{"formula": "ordered Hf0.25Zr0.5Ti0.25O2", "sg": "No. 44", "xc": "DFT-PBEsol", "remark": "without LO-TO splitting", "top optical phonon [cm⁻¹]": 784}